Computed values

ordered Mg0.5Zn0.5O (P-4m2), (110)-plane biaxial strain: -2.4%, cell clamped out of plane by PBE → electron effective mass 0.28 electron masses
HfSnGeSi3N8 (Pm), at 6 GPa by PBE → electron effective mass 0.43 electron masses